Computed values

substrate-free ZrO2 film 6 cation layers thick, cut parallel to the (001) plane of the antipolar Pbca crystal, indexed on a 10.1 × 5.3 × 5.1 Å cell, bare, doped with 2 N for O and 1 O vacancy per 53 Å² cell, dopants in the middle layers
functional: r2SCAN on r2SCAN+rVV10 geometries
remark: not checked against measurements; the doped film is only metastable; includes a rearrangement of a face
dissolution energy of N from NH3 with formation of H2O: 3.010 eV per N
doping-induced change in vacuum-level offset (absolute value): 0.76 eV

diamond cubic Si (space group Fd-3m), Bi on Si's site next to S on Si's site, charge 0, spin 1/2, about Cs symmetry, nucleus: Si with 1 S at 2.30 Å and 3 Si at 2.33 to 2.36 Å, 4.0 Å from the atom with the most spin
functional: r2SCAN on HSE06 geometries
remark: probably depends on the cell's size
N↑ − N↓ in the atom's Voronoi cell: 0.083 electrons